DFT results

compound	system	functional	remark	¹⁷O C_Q [MHz]
amorphous InGaZnO4 (cooled at 270 K/ps)	O atom (bonded to 1 In and 2 Ga; 3.68 Å from the defect) at an O vacancy (charge +2; the missing O was bonded to 1 In and 2 Zn; nearest metals Zn at 1.9 Å, Zn at 2.3 Å, In at 2.4 Å, Zn at 3.3 Å and In at 3.3 Å)	LAK on r2SCAN geometries	such values missed their lab check; a learned potential made the glass	4.31